Computed values

| crystal | symmetry | system | theory | remark | result |
|---|---|---|---|---|---|
| tetragonal Sr2Ag4Zn3In | P-4m2, #115 | neutral zinc antisite on the silver site (Zn(Ag)) (site 2 of 3), 30-atom supercell, elemental reference states | OFR2 | doubtful: it includes the strain energy of another functional's geometry | E_form 0.05 eV |
| Cs2MgPbAs2 | P-4m2 | - | GGA-PBEsol | - | atomic volume 33.8 Å³/atom |
| tetragonal Mg3ZrIr4 | P4/mmm, #123 | - | MS-B86bl | - | density of electronic states g(E) within roughly 0.4 eV on either side of the Fermi level 0.428 states/eV per atom |
| rhombohedral Cu3P2O8 | R3, #146 | substitutional antimony on the phosphorus site (Sb(P)) (site 2 of 2), 1/4 substitution | GGA-PBEsol | not the ground state; doubtful | substitutional energy 3.66 eV |